Calculated properties

1. aqueous cleavage of the Si-O bond of Si(OH)2-O in the ring Si(OH)2O(SiH2O)2 (a cluster model of strained SiO2) by HF2⁻ with NH4⁺, 1 M pre-complexed etchant, +3 explicit H2O, associative route: PBE0-D3(BJ)/SMD//B3LYP-D4 (remark: this method missed its lab check) ΔG of the reactant complex vs. separated reactants (25 °C) 6.3 kJ/mol, ΔG_TS1 referenced to the separate reactants (Si–F bond making and H transfer, T = 25 °C) 42.1 kJ/mol, G(adduct intermediate) − G(separated reactants) at 25 °C 26.7 kJ/mol, free energy at 25 °C of the transition state TS2 for Si–O cleavage with 2-fold H transfer relative to the reactants at infinite separation 52.6 kJ/mol, ΔG(separated reactants → product complex) at 25 °C -7.7 kJ/mol